DFT results

In₃BN₄ (space group Pm, monoclinic) by PET-OMAD-S (machine-learned potential) -> lowest optical phonon at the zone centre (negative if imaginary) -443.3 cm⁻¹
B19 TiPd (space group Pmma), +1.5% uniaxial strain along [010] by r²SCAN -> lowest optical phonon at the zone centre (negative if imaginary) 77.72 cm⁻¹
AlB2-type HfB₂, (0001) plane strained biaxially by +1.6% by PW91 -> lowest optical phonon at the zone centre (negative if imaginary) 425.8 cm⁻¹
Sb₂Te₃, nanosheet by GGA-PBE -> lowest optical phonon at the zone centre (negative if imaginary) 45.07 cm⁻¹
HfO₂, nanosheet, biaxially strained in plane by +1.2% by PET-MAD-S 1.6 (machine-learned potential) -> lowest optical phonon at the zone centre (negative if imaginary) 250.5 cm⁻¹
Sr₂PdO₃ (space group Immm, orthorhombic), +1.5% (100) biaxial strain, out-of-plane dimension fixed by MACE-MPA-0 (machine-learned potential) -> lowest optical phonon at the zone centre (negative if imaginary) -59.90 cm⁻¹
Ta₅C₃ (space group P6₃/mcm, hexagonal) by GGA-PBEsol -> lowest optical phonon at the zone centre (negative if imaginary) -241.8 cm⁻¹
ordered CdS₀.₅Se₀.₅ (space group R3m, rhombohedral), -3% (0001) biaxial strain, out-of-plane dimension fixed by Stillinger-Weber (force field) -> lowest optical phonon at the zone centre (negative if imaginary) 86.45 cm⁻¹
ordered Mg₀.₅Zn₀.₅O (space group Pmn2₁, orthorhombic), ε_[010] = -2%, uniaxial by revPBE+D3 -> lowest optical phonon at the zone centre (negative if imaginary) 87.04 cm⁻¹
Ge₃As₄ (space group I-43d, cubic), (001) plane strained biaxially by +0.8% by r²SCAN -> lowest optical phonon at the zone centre (negative if imaginary) 54.06 cm⁻¹
Mg₂TlAlI₈ (space group Cmmm, orthorhombic) by SevenNet-0 (machine-learned potential) -> lowest optical phonon at the zone centre (negative if imaginary) -132.2 cm⁻¹
Ag₃Cu₃Sn₂ (space group Pmm2, orthorhombic) by MACE-MPA-0 (machine-learned potential) -> lowest optical phonon at the zone centre (negative if imaginary) 58.02 cm⁻¹